First-principles data

CrCs₃F₆ (space group C2/m)
functional: r2SCAN+U
nearest neighbours (Cr–F): 1.92 Å
nearest neighbours (Cs–F): 2.84 Å

Mn2HfSnO6 (space group R3)
functional: r2SCAN+U
magnetic moment: 0.00 μB per atom

Sc₃S (space group Cmcm)
functional: DFT (r2SCAN)
remark: metallic, and in good metals electrons carry most of the heat
bulk over shear modulus: 1.49
longitudinal sound speed: 6.38 km/s
transverse sound speed: 3.80 km/s
mean sound speed: 4.20 km/s
Debye temperature: 461 K
minimum lattice thermal conductivity: 1.1 W/(m K)

CdK₃F₇ (space group Cm)
functional: DFT (r2SCAN)
formation energy: -2.28 eV per atom